LaHgSi (Cmcm); r2SCAN meta-GGA; volume-normalised absorption cross-section of a small spherical particle in water over 400–700 nm 19 μm²/μm³; volume-normalised absorption cross-section of a small spherical particle in water over 700–1350 nm 4.4 μm²/μm³
Tm$_3$Pd$_4$Ge$_4$ (Immm); r2SCAN meta-GGA; volume-normalised absorption cross-section of a small spherical particle in water over 400–700 nm 13 μm²/μm³; volume-normalised absorption cross-section of a small spherical particle in water over 700–1350 nm 6.0 μm²/μm³
BaMg$_4$In$_8$ (I4/mmm); r2SCAN meta-GGA; volume-normalised absorption cross-section of a small spherical particle in water over 400–700 nm 8.8 μm²/μm³; volume-normalised absorption cross-section of a small spherical particle in water over 700–1350 nm 2.7 μm²/μm³
Ba$_2$Pt$_6$ZnGe (C2/m); r2SCAN meta-GGA; volume-normalised absorption cross-section of a small spherical particle in water over 400–700 nm 14 μm²/μm³; volume-normalised absorption cross-section of a small spherical particle in water over 700–1350 nm 5.3 μm²/μm³